Simulation summary

| crystal | system | method | highest occupied energy level of the slab relative to vacuum after the reaction step and removal of any gaseous product [eV] | lowest unoccupied energy level of the slab relative to vacuum after the reaction step and removal of any gaseous product [eV] | change in outward dipole moment per cell after the reaction step and removal of any gaseous product, relative to the surface before the step [e Å] |
|---|---|---|---|---|---|
| α-cristobalite SiO2(101) with 4.9 Si-CH3 per nm² | etch step (*O)3Si(CH3) + H2O(g) → (*O)3Si(OH) + CH4(g) (H2O replacing CH3), 1.63 nm² supercell | r2SCAN+rVV10 | -7.38 | -0.74 | -0.06 |